MFM capacitor at 0 V (ferroelectric: Pca21 Hf$_{0.5}$Zr$_{0.5}$O$_{2}$ (111), both electrodes: Pt (111)), 6 cation planes thick, ordered alloy, fcc Pt strained to fit the film, abrupt single-domain model, polarization counted from cubic fluorite, with Ta in place of all the outermost cations and 1/2 O added for each outermost cation at its top interface, polarized toward the top interface, at the interface that the polarization points away from by r2SCAN+rVV10 (remark: not checked against measurements; an electrode reconstructed) -> number of contacts per unit area between film O and electrode Pt atoms 6.6 per nm², length of the shortest contact between oxygen in the film and platinum in the electrode 2.02 angstrom, average O–Pt contact length (O in the film, Pt in the electrode) 2.12 angstrom, number of contacts per unit area between film Hf and electrode Pt atoms 13.3 per nm², length of the shortest contact between hafnium in the film and platinum in the electrode 3.03 angstrom, average Hf–Pt contact length (Hf in the film, Pt in the electrode) 3.44 angstrom